Simulation summary

Crystal	Method	Remark	Result
fcc Al (100) on tetragonal CdZnTe₂ (001) [zincblende (100)]	r²SCAN+rVV10	this method failed a lab check: work of separation	ideal work of separation 0.590 J m-2
Fddd TiSi2(001) on Fm-3m Cu(111), fit 2	r²SCAN+rVV10	-	ideal work of separation 2.87 J m-2; shortest film–substrate distance 2.31 Å; ΔΦ (TiSi₂ relative to Cu) -1.15 eV